According to DFT-PBEsol, CrNb₆ (No. 12) has a D(E) averaged from about 0.2 eV below to about 0.2 eV above EF of 1.262 states/eV per atom. According to DFT-PBEsol, O₈SiSn₃ (No. 65) has an incompressibility of 212 GPa. At the mBJ level, AgCaClSe (No. 166) shows an electron effective mass of 0.62 m_0. According to DFT-PBEsol, BeZnS2 (P-4m2) has a volume of 16.6 Å^3/atom.